Simulation summary

Task: estimate the r²SCAN0 result for anti-K2NiF4-type Ca4Sb2O (lattice parameters set to Ca4Bi2O values).
Answer: calculated direct band gap 2.888 eV